With DFT-r2SCAN, we obtain for neutral V(O) in Mn5Cu2NdO12 (Immm) (O-rich growth conditions) a formation enthalpy of 3.1 eV.

Calculations on a neutral Pb vacancy in Ba3Pb2MgO8 (Pm) (Pb-rich) with DFT-r2SCAN yield a formation enthalpy of 5.8 eV.

With r2SCAN+U, we obtain for a neutral O vacancy in HfV2O7 (Pa-3) (O-rich) a formation enthalpy of 4.8 eV.

Calculations on a neutral O vacancy in Cs2RuO4 (Pnma) (O-rich) with DFT-r2SCAN yield a formation enthalpy of 2.0 eV.

With DFT-r2SCAN, we obtain for neutral V(Zn) in GaZn2Pt (P63/mmc) (Zn-rich growth conditions) a formation enthalpy of 0.9 eV.

With DFT-r2SCAN, we obtain for neutral v(V) in GaIrV6 (Pm-3) (V-rich growth conditions) a formation enthalpy of 2.8 eV.

Calculations on neutral v(O) in lanthanum vanadate (P21/c) (O-rich growth conditions) with DFT-r2SCAN yield a formation enthalpy of 5.0 eV.

With DFT-r2SCAN, we obtain for neutral V(N) in Ti2ZrN4 (Cmcm) (N-rich growth conditions) a formation enthalpy of 0.9 eV.

Calculations on neutral V(Ga) in GaGd3O6 (Cmc21) (Ga-rich growth conditions) with DFT-r2SCAN yield a formation enthalpy of 8.3 eV.

With DFT-r2SCAN, we obtain for neutral V(O) in PdSr2O3 (Immm) (O-rich growth conditions) a formation enthalpy of 3.1 eV.

Calculations on a neutral Ta vacancy in ThTaN3 (Pnma) (Ta-rich) with DFT-r2SCAN yield a formation enthalpy of 9.5 eV.

Calculations on neutral V(O) in Rh2Er5O12 (C2/m) (O-rich growth conditions) with DFT-r2SCAN yield a formation enthalpy of 2.2 eV.

With DFT-r2SCAN, we obtain for neutral V(O) in Sn3Ca2O8 (C2/m) (O-rich growth conditions) a formation enthalpy of 4.3 eV.

Calculations on neutral V(La) in IrLa3Ge2 (Pnma) (La-rich growth conditions) with DFT-r2SCAN yield a formation enthalpy of 3.4 eV.

With DFT-r2SCAN, we obtain for neutral V(Te) in Cd2Hg2MgTe5 (C2) (Te-rich growth conditions) a formation enthalpy of 1.9 eV.

Calculations on a neutral O vacancy in Li3W4O4(PO4)5 (Cc) (O-rich) with r2SCAN+U yield a formation enthalpy of 4.2 eV.

With r2SCAN+U, we obtain for a neutral O vacancy in Ba3Ru2O9 (R-3m) (O-rich) a formation enthalpy of 0.3 eV.

With DFT-r2SCAN, we obtain for neutral V(Fe) in D03 GaFe3 (Fe-rich growth conditions) a formation enthalpy of 0.3 eV.

Calculations on neutral V(Pd) in Al3PdSr2 (Cm) (Pd-rich growth conditions) with DFT-r2SCAN yield a formation enthalpy of 2.3 eV.

With r2SCAN+U, we obtain for neutral v(O) in V2Si4O11 (P-1) (O-rich growth conditions) a formation enthalpy of 4.9 eV.

With DFT-r2SCAN, we obtain for neutral V(Cu) in Cu2B2Se3S (C2) (Cu-rich growth conditions) a formation enthalpy of 0.0 eV.

With DFT-r2SCAN, we obtain for neutral V(Y) in Zn4Ag4Y3 (Immm) (Y-rich growth conditions) a formation enthalpy of 2.8 eV.

With DFT-r2SCAN, we obtain for neutral V(O) in Ru3Bi3O11 (Pn-3) (O-rich growth conditions) a formation enthalpy of 2.2 eV.

With DFT-r2SCAN, we obtain for neutral V(O) in doubly ordered perovskite WNiYNaO6 (O-rich growth conditions) a formation enthalpy of 5.2 eV.

With r2SCAN+rVV10, we obtain for a neutral Se vacancy in CsBiMgSe3 (P21/m) (Se-rich) a formation enthalpy of 1.9 eV.

With DFT-r2SCAN, we obtain for neutral V(O) in GaSiO3 (P-31m) (O-rich growth conditions) a formation enthalpy of 6.0 eV.

Calculations on neutral V(La) in InPtLaH2 (P63/mmc) (La-rich growth conditions) with DFT-r2SCAN yield a formation enthalpy of 3.3 eV.

With DFT-r2SCAN, we obtain for neutral V(Zn) in ZnCd2S3 (Imm2) (Zn-rich growth conditions) a formation enthalpy of 4.6 eV.

Calculations on neutral V(N) in SnZn2SiN4 (Pmn21) (N-rich growth conditions) with r2SCAN+rVV10 yield a formation enthalpy of 2.9 eV.

Calculations on neutral V(O) in AlIn3O6 (Ia-3) (O-rich growth conditions) with DFT-r2SCAN yield a formation enthalpy of 4.2 eV.

Calculations on neutral V(O) in ZrLu2O5 (C2/c) (O-rich growth conditions) with DFT-HSE06 yield a formation enthalpy of 6.8 eV.

With r2SCAN+rVV10, we obtain for a neutral S vacancy in Cu2CrS4 (P-42m) (S-rich) a formation enthalpy of 2.4 eV.